Within r²SCAN, TiZnO3 (C2/m, no. 12) is found to have a calculated energy gap of 2.3 eV. Measurements on TiZnO3 (R-3) find a band gap of 3.1 eV.

Al2AgP5 (I-42m, no. 121) was studied in HSE06+D3, where its calculated energy gap equals 1.5 eV.

AgVTeO6 (Cc) was studied in r2SCAN+U, where its calculated energy gap equals 1.5 eV.

Mg2Hg2Te3I2 (P-4m2) was studied in r2SCAN+rVV10, where its calculated energy gap equals 0.6 eV.

SnBa2 (C2/m, no. 12) was studied in HSE06, where its calculated energy gap equals 0.0 eV.

Within HSE06, Na5(IO3)4F·2H2O (I4, no. 79) is found to have a calculated energy gap of 4.8 eV.

Within r²SCAN, Co2Fe3Se13 (C2/c) is found to have a calculated energy gap of 0.0 eV.

Within HSE06+D3, SnHfS4 (P-3m1, no. 164) is found to have a calculated energy gap of 1.7 eV.